Computed values

Crystal & Symmetry & Method & Remark & Formation energy [eV atom⁻¹] \\
\hline
Fe4NiGa2 intermetallic & R-3m, rhombohedral & GGA-PBEsol & - & -0.2 \\
Cr2ZnN & P63/mmc & LDA & - & -0.4 \\
Fe6CoPt2Ni intermetallic & P4mm, tetragonal & SevenNet-l3i5 (machine-learned potential) & - & -0.2 \\
LiBaAgHfS4 & P-42c, tetragonal & MACE-MPA-0 (machine-learned potential) & - & -1.4 \\
1T-PtSe2 & P-3m1 & RPA@r2SCAN & doubtful: it includes the strain energy of another functional's geometry & -0.4 \\
WPt2SSe5 & P3m1, trigonal & HSE & doubtful: it includes the strain energy of another functional's geometry & -0.4 \\
Sc5Sb4O & Immm, orthorhombic & GGA-PBEsol & doubtful: it relaxed to a cell whose proportions differ from the given one's by over 8% & -1.2 \\
TaCo2Ga intermetallic & P4/mmm, tetragonal & PET-OMat-S (machine-learned potential) & - & -0.2 \\